First-principles data

## Ti14W4B4C17 (space group R-3m)
r²SCAN results
total magnetic moment per atom: 0.0 μB per atom

## NaOH·H$_2$O (space group #2)
r2SCAN+rVV10 results
total magnetic moment per atom: 0.0 μB per atom

## Cu3HfS4 (space group Amm2)
r²SCAN results
total magnetic moment per atom: 0.0 μB per atom

## Zr30In5CBi18 (space group R-3m)
r²SCAN results
total magnetic moment per atom: 0.0 μB per atom

## AcTaO$_4$ (space group #15)
r²SCAN results
total magnetic moment per atom: 0.0 μB per atom

## Lu15Ga5Sn4 (space group Cmcm)
r²SCAN results
total magnetic moment per atom: 0.0 μB per atom

## GeSb$_2$Te$_5$ (space group #62)
r2SCAN+rVV10 results
total magnetic moment per atom: 0.0 μB per atom

## Cu$_5$V$_{12}$O$_{30}$ (space group #2)
r2SCAN+U results
remark: the magnetic order is undecided
total magnetic moment per atom: 0.1 μB per atom

## NiAg$_{71}$Al$_8$ (space group #6)
r²SCAN results
total magnetic moment per atom: 0.0 μB per atom

## Bi2Cu4O5 (space group C2)
r²SCAN results
total magnetic moment per atom: 0.0 μB per atom

## Li$_4$Sr$_3$Ge$_2$N$_6$ (space group #8)
r²SCAN results
total magnetic moment per atom: 0.0 μB per atom

## Pt2SnTe3 (space group C2/m)
r²SCAN results
total magnetic moment per atom: 0.0 μB per atom